Simulation summary

Within self-consistent phonons (a learned potential corrected by r²SCAN, on DFT's structure as the potential relaxed it when warm), ZnAl2GeN4 (I-42m) is found to have a dynamical stabilization temperature (SCPH, r2SCAN-corrected potential) of 0.0 K, a SCPH anharmonicity σ at T = 600 K excluding zero-point fluctuations (interatomic potential corrected to the r2SCAN level) of 0.20, a SCPH static frequency of the lowest cell-doubling phonon at 600 K with an r2SCAN-corrected MLIP of 140 cm⁻¹, a static-limit frequency of the softest q = 0 optical phonon at 600 K from SCPH with a machine-learned force field corrected to r²SCAN of 188 cm⁻¹, a static frequency of the lowest zone-center optical phonon, if polar, at 600 K (SCPH, r2SCAN-corrected potential) of 188 cm⁻¹ and a static frequency of the softest supercell mode at 600 K from SCPH with an r2SCAN-corrected MLIP of 98 cm⁻¹. Within r²SCAN+rVV10, the (021) face of SnZnCu2Te3Se (Cm) is found to have a specific surface energy of 0.49 J/m^2.